First-principles data

According to RPA@PBEsol//r2SCAN+rVV10, HBr-adsorbed α-cristobalite SiO2 (101) surface, 4.9 single silanol groups/nm² (coverage 0.61 per nm², intact) (remark: not checked against measurements) has an E_slab+ads − E_slab − E_ads,free of -0.20 eV.
According to RPBE-D3//r2SCAN+rVV10, Mo(C6H6)2 adsorbed on the amorphous HfO2 surface carrying 6.7 OH per square nanometre (coverage 0.84 per nm², intact) (remark: not checked against measurements; one small patch, and a learned potential made the glass) has an E_slab+ads − E_slab − E_ads,free of -1.20 eV.
At the RPA@PBEsol//r2SCAN+rVV10 level, HNMe2 adsorbed on Si(100)-(2×1), with one H on each dimer atom (coverage 0.85 per nm², intact) (remark: not checked against measurements) shows an E_slab+ads − E_slab − E_ads,free of -0.22 eV.
According to rev-vdW-DF2//r2SCAN+rVV10, SiHCl3 adsorbed on the hydroxylated α-Al2O3 (0001) surface (15.3 bridging OH nm⁻²) (coverage 0.73 per nm², intact) (remark: not checked against measurements) has an E_slab+ads − E_slab − E_ads,free of -0.43 eV.